First-principles data

Formula  Space group  System  Method  Remark  Result
Si(110) with one H on every top Si atom after H→Cl exchange of 2.4 per nm²  -  removal of one surface atom as SiCl2(g), 1.25 nm² surface cell  HSE06//r2SCAN+rVV10  not checked against measurements; an upper bound  lowest removal energy found among the sites, with any ligands supplied by the surface 4.90 eV
gaseous Si(SiH3)Cl2  -  name: dichloro(silyl)silicon  ωB97X-D3(BJ)  -  distance between the Si atoms 2.334 Å; Si–Cl distance (center to ligand) 2.056 Å; Cl-Si-Cl angle (at the central atom) 108 degrees; Cl-Si-Si angle (at the central atom) 109 degrees
dissociation of adsorbed HCOOH into adsorbed HCOO and H on Ru(0001) at an EtCp precoverage of 1.3 nm⁻²  -  surface cell area 1.59 nm²  rev-vdW-DF2  this method missed its lab check on clean surfaces' barriers  activation energy from the adsorbed reactant 0.15 eV; reverse reaction barrier with respect to separately adsorbed products 1.35 eV
beta-gallia  C2/m, no. 12  diffusion of interstitial copper, path: the lowest for long-range travel along one line, charge +2  DFT (r2SCAN)  a rival form or path lies close; the supercell may bias an open shell's anisotropy; not checked against measurements  lowest eigenvalue of the saddle-point elastic dipole tensor relative to the orientation-averaged ground state (positive for lattice expansion) -12.3 eV; ΔP2 (ΔP1 ≤ ΔP2 ≤ ΔP3), principal values of the saddle-point elastic dipole minus the orientation-averaged ground-state dipole, positive = expansive 3.2 eV; highest principal value of the activation elastic dipole tensor (saddle point minus orientation-averaged ground state, positive for expansion) 4.2 eV